| Formula | Space group | Functional | E_f [eV per atom] |
|---|---|---|---|
| YFe4Ge2 | Pnnm, no. 58 | r2SCAN | -0.30 |
| LiH2AsO4 | Pna21, no. 33 | r2SCAN | -1.46 |